Computed values

We ran LAK ΔSCF on r2SCAN geometries on the O atom (of those within 4 Å) whose 1s level changes most at an O vacancy holding two H (charge 0) in amorphous mixed oxide of indium, gallium and zinc in the atomic proportions 3:1:1 (remark: not checked against measurements; a learned potential made the glass) and found that its core-level O 1s binding-energy shift (relative to its element's mean in the defect-free film, mean over 4 sites) is 0.10 eV, its core-level O 1s binding-energy shift (relative to its element's mean in the defect-free film, lowest of 4 sites) is -0.51 eV, its core-level O 1s binding-energy shift (relative to its element's mean in the defect-free film, highest of 4 sites) is 0.82 eV and its scatter (1σ) of the core-level O 1s binding-energy shift (over 4 sites) is 0.55 eV.